Calculated properties

Within GGA-PBE, PtCu₂ in P3̄m1 is found to have an a-axis length of 2.699 angstrom, a cell parameter along the c axis of 6.393 angstrom, a density ρ of 13.27 g/cm^3, an average nearest-neighbor distance of 2.587 angstrom and a minimum distance between any two atoms of 2.533 angstrom.